Formula	Space group	Functional	Imaginary part of the interband dielectric function at 3 eV	Imaginary part of the interband dielectric function at 5 eV
PdIr₂Rh₄	R3̄m, #166	DFT-r2SCAN	15	4.1